Simulation summary

| Crystal | Space group | Method | Result |
|---|---|---|---|
| CaAgCsH4 | I4mm | HSE06 | calculated band gap 2.4 eV |
| NaLiLaScTe4 | P2/m | PBEsol | formation energy per atom -1.3 eV per atom |